Calculations on the (151) facet of Li3Pt6Al (No. 65) with r2SCAN meta-GGA yield a work function of 4.59 eV.
With r²SCAN+rVV10, we obtain for ordered Ge0.5Si0.5Se2 (No. 82) a density of 4.38 g/cm³, an energy above competing phases of -2 meV/atom and a cohesive energy of 3.69 eV/atom.
With r²SCAN+rVV10, we obtain for YAu2InSe5 (No. 2) a volume of 27.5 Å³/atom.
Calculations on the (111) facet of Cu6GeWS8 (No. 216) with r2SCAN meta-GGA (remark: may be polar) yield a surface energy of 0.47 J/m2.
Calculations on MgInGaSe4 (I-4) with HSE06 hybrid DFT yield a theoretical least direct gap of 2.51 eV.
Calculations on Cu2RuWO6 (No. 139) with r2SCAN meta-GGA yield a theoretical band gap of 0.00 eV.
Calculations on rocksalt cesium hydride with AFQMC on the volume (against r²SCAN+rVV10) yield a correction by AFQMC to the volume of 0.8 %.
Calculations on cubic barium bismuthate (No. 225) with r2SCAN meta-GGA yield a formation energy of -1.97 eV/atom.
Calculations on Hg2Cd3SeS4 (I-4m2) with HSE06 hybrid DFT yield a theoretical band gap of 1.04 eV.
With r2SCAN meta-GGA, we obtain for Sc2SnO5 (No. 60) (non-spin-polarized) a formation energy of -3.07 eV/atom.
With r²SCAN+rVV10, we obtain for the (10-11) facet of ordered Sr0.5Ca0.5AuAs (No. 189) (remark: perhaps lowered by a distortion) a surface energy of 0.81 J/m2.
With HSE06 hybrid DFT, we obtain for Cd2AuSbS4 (No. 164) a theoretical band gap of 1.06 eV.